| Formula | Symmetry | Theory | Remark | Energy relative to the I-4 order [meV/atom] |
|---|---|---|---|---|
| WZrS4 | C2 | HSEsol | doubtful: it includes the strain energy of another functional's geometry | -84.29 |
| Ag2ZnSiSe4 | P1 | r2SCAN+D3(BJ) | doubtful: it includes the strain energy of another functional's geometry | 38.75 |
| LaBiScAlO₆ | P4₂/m, tetragonal | GGA-PBE | doubtful: it includes the strain energy of another functional's geometry | 0.182 |
| In2GaAlN4 | I-42m | LAK | doubtful: it includes the strain energy of another functional's geometry | 37.88 |
| Mg₂SnSiN₄ | Ama2, orthorhombic | HSE06 | doubtful: it includes the strain energy of another functional's geometry | 67.72 |
| InGaAl₂N₄ | P1, triclinic | PET-OMat-S (machine-learned potential) | - | 6.094 |
| LiMnPO₄ | P4̄2₁m, tetragonal | PBE+U | not the ground state; doubtful: it includes the strain energy of another functional's geometry | 33.29 |
| Cu₂InGaSe₄ | Fmm2, orthorhombic | MACE-MPA-0 (machine-learned potential) | - | 0.735 |